Simulation summary

* lone niobium adatom on monolayer MoTe<sub>2</sub>: r2SCAN+rVV10 (remark: this method missed its lab check on barriers; the adatom is metastable, as it's lower once it enters or rearranges the surface; the program warned about an electronic state) hopping diffusion barrier in the easiest direction 0.524 eV
* Cl/Pd(100) (single adatom): PBEsol (remark: the same calculation in r2SCAN+rVV10 missed its lab check on barriers) hopping diffusion barrier in the easiest direction 0.245 eV
* Bi/Al(100) (single adatom): RPBE (remark: the same calculation in r2SCAN+rVV10 missed its lab check on barriers) hopping diffusion barrier in the easiest direction 0.568 eV
* V/Fe(100) (single adatom): RPBE (remark: the same calculation in r2SCAN+rVV10 missed its lab check on barriers; a lower route may have been missed; functionals disagree on its spin) hopping diffusion barrier in the easiest direction 0.382 eV
* Co/Re(0001) (single adatom): r2SCAN+rVV10 (remark: this method missed its lab check on barriers) hopping diffusion barrier in the easiest direction 0.205 eV
* Na/Pt(100) (single adatom): PBEsol (remark: the same calculation in r2SCAN+rVV10 missed its lab check on barriers) hopping diffusion barrier in the easiest direction 0.168 eV
* Zr/W(211) (single adatom): r2SCAN+rVV10 (remark: this method missed its lab check on barriers; the program warned about an electronic state; the slab's magnetism may be an artefact) hopping diffusion barrier in the easiest direction 0.564 eV, hopping diffusion barrier in the second easiest direction 2.795 eV, barrier for exchange with a surface atom 2.361 eV
* a single Hf adatom on Ag(100): RPBE (remark: the same calculation in r2SCAN+rVV10 missed its lab check on barriers) hopping diffusion barrier in the easiest direction 0.639 eV, barrier for exchange with a surface atom 0.147 eV
* a single Ag adatom on hydroxylated α-Al2O3(0001), with 15.3 bridging OH per nm²: HSE06//r2SCAN+rVV10 (remark: the same calculation in r2SCAN+rVV10 missed its lab check on barriers) hopping diffusion barrier in the easiest direction 0.175 eV, hopping diffusion barrier in the second easiest direction 0.223 eV
* single W adatom on the Mo(110) surface whose outermost layer is one-quarter Zr: r2SCAN+rVV10 (remark: not checked against measurements; the added element's arrangement is assumed) hopping diffusion barrier in the easiest direction 2.188 eV
* single Ru adatom on the Cu(111) surface whose outermost layer is one-quarter Cr: PBEsol (remark: not checked against measurements; the search for paths was incomplete; a lower route may have been missed; the program warned about an electronic state; functionals disagree on its spin; the added element's arrangement is assumed) hopping diffusion barrier in the easiest direction 0.969 eV, barrier for exchange with a surface atom 1.373 eV
* single Na atom adsorbed on the H-passivated Ge(100)-2×1 surface with one H per dimer atom: PBEsol (remark: the same calculation in r2SCAN+rVV10 missed its lab check on barriers; it lies within the top layers, so is no ordinary adatom) hopping diffusion barrier in the easiest direction 0.045 eV, hopping diffusion barrier in the second easiest direction 0.318 eV